{"formula": "gaseous Te(NEtMe)2⁻", "case": "doublet, anion of: bis(ethylmethylamido)tellurium", "xc": "ωB97X-D3(BJ)", "Te–N interatomic distance (central atom to ligand) [Å]": 2.221, "N-Te-N bond angle [degrees]": 152}